Computed values

| Crystal | Symmetry | Case | Functional | Remark | Result | observed |
|---|---|---|---|---|---|---|
| K<sub>4</sub>CdP<sub>2</sub> | R-3m | - | hybrid DFT (HSE06) | - | E<sub>f</sub> -0.39 eV atom⁻¹ | - |
| EuRhIn<sub>2</sub> (041) | Cmcm | - | DFT (r2SCAN) | - | work function φ 3.42 eV | - |
| Zn4TeSe2S | I-42m | - | r²SCAN+rVV10 | - | bulk elastic modulus 66 GPa | - |
| Fe<sub>2</sub>O(BO<sub>3</sub>) warwickite | P2<sub>1</sub>/c | - | r²SCAN+U+rVV10 | - | E<sub>f</sub> -1.99 eV atom⁻¹ | - |
| BiAsO4 | P21/c | - | r²SCAN+rVV10 | - | E<sub>f</sub> -1.49 eV atom⁻¹ | BiAsO4 (phase not stated): formation enthalpy = -795.21 kJ/mol, or -1.3736 eV/atom (298.15 K) |
| PbTi<sub>2</sub>O<sub>5</sub> | C2 | - | DFT (r2SCAN) | - | E<sub>f</sub> -2.83 eV atom⁻¹ | - |
| HgIn<sub>4</sub>Te<sub>3</sub> | P2/c | - | Meep, on r²SCAN+rVV10 | - | WGP extinction ratio at 365 nm 28.2 dB; 365 nm transmittance as a wire-grid polarizer 69 % | - |
| ZrVO<sub>4</sub> | P2/c | - | DFT (r2SCAN) | - | magnetic moment 0.00 μB/atom | - |
| Mg<sub>2</sub>PdIn<sub>2</sub> (001) | I4/mmm | - | DFT (r2SCAN) | - | work function φ 4.21 eV | - |
| BaCoO<sub>2</sub> | P3<sub>1</sub>21 | - | r²SCAN+U | - | elastic shear modulus 32 GPa; tensile modulus 85 GPa | - |
| TmHgO | P4/nmm | - | DFT (r2SCAN) | - | calculated density 11.46 g/cm^3; energy relative to competing phases -16 meV atom⁻¹; electronic density of states at the Fermi level N(E<sub>F</sub>) 0.23 per eV per atom | - |
| HfTe<sub>5</sub> (010) | Cmcm | - | r²SCAN+D4 | - | work function φ 4.48 eV | - |
| SrGe<sub>2</sub>O<sub>5</sub> | Pbam | - | DFT (r2SCAN) | - | E<sub>f</sub> -2.22 eV atom⁻¹ | - |
| ringwoodite (Mg<sub>2</sub>SiO<sub>4</sub>) | - | - | Boltzmann equation in r²SCAN | - | r2SCAN BTE coherent share of κ<sub>lat</sub> at 300 K 1.98 %; ratio of κ<sub>L</sub> in the most conductive direction to that in the least conductive at 300 K (Boltzmann transport, r²SCAN) 1.00; lattice thermal conductivity along the least conductive direction at 300 K (BTE, r2SCAN) 33.17 W/m-K; r2SCAN Boltzmann-equation mean phonon linewidth relative to frequency at 300 K 0.79 %; κ<sub>l</sub>,avg (300 K, phonon BTE, r2SCAN) 33.17 W/m-K; r2SCAN orientationally averaged lattice thermal conductivity κ<sub>lat</sub> for 20 nm grains at 300 K 10.42 W/m-K | Mg2SiO4 (forsterite, Pnma): thermal conductivity = 3.3 W/(m K) (ceramic) |
| MnIn2F6 | Imma | - | r²SCAN+U | - | V/N 18.7 Å³ per atom | - |
| Y<sub>2</sub>SCl<sub>2</sub> | R-3m | - | r²SCAN+D4 | - | calculated density 3.87 g/cm^3; energy relative to competing phases -9 meV atom⁻¹; electronic density of states at the Fermi level N(E<sub>F</sub>) 0.33 per eV per atom | - |
| HfMoSi | Pnma | - | r²SCAN, for the best-conducting or the mean polarisation | above a zero of ε1 at 1.14 eV that is too damped to count | lowest plasmon resonance energy (max-conductivity or avg. polarization) 20.21 eV | - |
| 1T-MoS<sub>2</sub> | - | - | optB86b-vdW | - | calculated density 5.02 g/cm^3; energy relative to competing phases 270 meV atom⁻¹; electronic density of states at the Fermi level N(E<sub>F</sub>) 0.42 per eV per atom | MoS2 (molybdenite, P63/mmc): density = 5.06 g/cm³ |
| MgBe2Se3 | Cmc21 | temperature: 900, bands: hse06, carriers: electrons, doping: 19 | perturbation theory (r²SCAN) | - | high-frequency dielectric constant used as input to AMSET 5.2 | - |
| InAl3P4 | P-43m | - | hybrid DFT (HSE06) | - | computed E<sub>g</sub> 2.40 eV | - |
| orthorhombic TaCuRb₂Te₄ | #70 | - | AMSET without the carriers' screening of phonons (r²SCAN's bands fitted to HSE06's, with spin-orbit coupling) | - | electron mobility at 600 K (AMSET) 2 cm²/(V s); peak n-type thermoelectric power factor S²σ at 600 K from AMSET 2.3 μW/(cm K²); n-type Seebeck coefficient S (10¹⁹ cm⁻³, 600 K, AMSET) -469 μV/K; zT_max (n-type, 600 K, assumed κ<sub>lat</sub>) 0.13; AMSET electron mobility along the second-best axis at 600 K 1 cm²/(V s); polar optical phonon scattering rate of electrons in the pure crystal at 600 K 507.5 per ps | - |
| ScIr<sub>3</sub>B<sub>2</sub> | P6/mmm | - | DFT (r2SCAN) | - | bulk elastic modulus 273 GPa | - |
| ZnGa<sub>2</sub>GeN<sub>4</sub> | Pmn2<sub>1</sub> | - | r²SCAN with independent particles and HSE06's gap, at 589 nm | - | double refraction at 589 nm (if that is longer than the direct-gap wavelength) 0.024; refractive index at 589 nm (for photon energies below the direct gap) 2.27 | - |
| inverse spinel MgIn<sub>2</sub>O<sub>4</sub> | Imma | - | r²SCAN, of the electrons alone, at long wavelengths | - | linear birefringence 0.033; index of refraction (n) 1.993 | - |
| MgHg4Se5 | I-4 | - | r²SCAN+rVV10 | - | bulk elastic modulus 52 GPa | - |
| ZnSiSb2 | I-42d | - | r²SCAN's bands fitted to HSE06's (with spin-orbit coupling) | - | band-gap energy of the bands employed, from HSE06 with spin-orbit coupling (SOC) 1.02 eV | - |
| MnGeO<sub>3</sub> | C2/c | - | hybrid DFT (HSE06) | without scattering by spins | 300 K lattice thermal conductivity (LTC) along a from the Peierls–Boltzmann equation using HSE06 3.71 W/m-K; lattice contribution to the thermal conductivity along b at 300 K (Boltzmann transport, HSE06 hybrid functional) 3.47 W/m-K; component of the lattice thermal conductivity tensor along c at 300 K (DFT-HSE06, BTE) 5.36 W/m-K; Tr(κ<sub>L</sub>)/3 of the isotope-pure crystal at 300 K from the phonon Boltzmann equation with HSE06 4.39 W/m-K; phonon thermal conductivity in the direction of highest conductivity at 300 K from HSE06 Boltzmann transport calculations 6.42 W/m-K | - |
| Y3MnO7 | C2221 | - | r²SCAN, for one domain at 0 K | - | unsigned longitudinal piezoelectric modulus d in the c direction 0.0 pC/N | - |
| cryolite-type Na<sub>3</sub>CrF<sub>6</sub> | - | - | DFT (r2SCAN) | - | elastic shear modulus 28 GPa; tensile modulus 72 GPa | - |
| NiHfBr<sub>6</sub> | P-31c | - | r²SCAN+U | - | bulk elastic modulus 11 GPa | - |
| SiPN<sub>3</sub> | P2<sub>1</sub> | gap: HSE06, wavelength: 589, thickness: 500 | an independent-particle absorption spectrum (r²SCAN, shifted to HSE06's gap) | - | computed offset of the absorption edge above E<sub>g</sub> 0.11 eV; index of refraction n for 589 nm light 1.97; birefringence Δn at 589 nm 0.107 | - |
| K<sub>2</sub>WO<sub>4</sub> (20-1) | C2/m | - | DFT (r2SCAN) | - | ionization potential 5.13 eV | - |